| Crystal | Symmetry | Method | Remark | Electronic density of states near the Fermi level (within about 0.2 eV) [states/eV per atom] |
|---|---|---|---|---|
| ordered NbGe0.25Sn0.75 | P-43m | DFT-PBEsol | - | 1.325 |
| Y4InZn | P4/mmm | WC | - | 1.143 |
| ordered Hf0.5Zr0.5Au4 | P4/m | WC | doubtful | 0.348 |
| W2RuTiN4 | Amm2 | DFT-r2SCAN | - | 0.422 |